Calculated properties

W₂MoN₂ (space group R3̄m), compare: mixture
functional: BEEF-vdW
formation energy in BEEF-vdW: -0.222 eV per atom
spread of the formation energy over BEEF-vdW's ensemble: 0.149 eV per atom
spread of the energy above the mixture of its competing phases: 31 meV per atom
share of the ensemble in which it lies below the mixture of its competing phases: 13 %

FeCmO3 (space group Pnma)
functional: r²SCAN+U
density: 9.84 g/cm³
energy above competing phases: -19 meV/atom

Tl2HgO2 (space group C2/m)
functional: r²SCAN+rVV10
formation energy: -0.64 eV/atom

YI₉ (space group R3̄c)
functional: r²SCAN+rVV10
density: 4.53 g/cm³
cohesive energy: 2.29 eV/atom

lutetium trichloride (space group R3̄)
functional: DD-RSH-CAM with spin-orbit coupling
calculated excess of the least direct gap over the band gap by DD-RSH-CAM: 0.25 eV

Hf₂CuGaSb₂ (space group P4̄m2)
functional: r2SCAN meta-GGA
net magnetic moment: 0.00 μB/atom

MnTiI₂Cl₂ (space group C2/c)
functional: r²SCAN+U+rVV10
formation energy: -1.33 eV/atom

NiCrReO₆ (space group P4̄2₁m)
functional: r²SCAN+U
density: 6.99 g/cm³

Pt₅Al₂Si (space group Pbam)
functional: DFT (PBE)
density: 14.79 g/cm³
cohesive energy: 5.67 eV/atom
states at Fermi level: 0.40 per eV per atom

TaI4Br (space group P4/n)
functional: r²SCAN+D4
volume: 41.8 Å³/atom

potassium tetrahydroaluminate (space group I4₁/a)
functional: DFT (PBE)
density: 1.24 g/cm³
energy above competing phases: -74 meV/atom
cohesive energy: 2.43 eV/atom
lab value: KAlH4 (phase not stated): density = 1.28 g/cm³ (experimental density, tetragonal)

Li₂MgGe (space group F4̄3m)
functional: DFT (PBE)
density: 2.74 g/cm³
energy above competing phases: 8 meV/atom
cohesive energy: 2.45 eV/atom
states at Fermi level: 0.04 per eV per atom

YThB₈ (space group Cmmm)
functional: r2SCAN meta-GGA
formation energy: -0.65 eV/atom

HfTaGaC (space group P6₃mc)
functional: DFT (PBE)
net magnetic moment: 0.00 μB/atom

K₄ZnAs₂ (space group R3̄m)
functional: r2SCAN meta-GGA
density: 2.42 g/cm³
energy above competing phases: -65 meV/atom
cohesive energy: 2.11 eV/atom

MgP₂N₄ (space group Pc)
functional: r2SCAN meta-GGA
volume: 10.9 Å³/atom